First-principles data

According to r2SCAN+rVV10, a free-standing (011) film of 8 cation layers cut from polar orthorhombic (Pca21) HfO2 (polar axis c, with 1 HCl taken up on each face per 37 Å² cell) (remark: not checked against measurements; includes the effect of the field from its faces' net charge; the bare film is only metastable; it may have no barrier to the lower form; only metastable) has a ΔE<sub>ads</sub> per HCl vs. the bare slab (exothermic if negative) of -2.546 eV.